Calculated properties

formula & system & functional & remark & ¹⁷O C_Q [MHz] \\
\hline
InGaZnO$_4$ quenched into the amorphous state at 3 K ps⁻¹ & O atom (bonded to 2 In and 1 Zn; to 2 In, 1 Ga and 1 Zn without the defect; 3.68 Å from the defect) at interstitial H (charge -1; as H on metal; nearest metals Zn at 1.7 Å, Ga at 1.8 Å, Ga at 3.0 Å, Zn at 3.3 Å and Ga at 3.3 Å) & LAK on r2SCAN geometries & such values missed their lab check; a learned potential made the glass; usually not the lowest form at this charge; includes a lasting rearrangement of the glass & 3.77 \\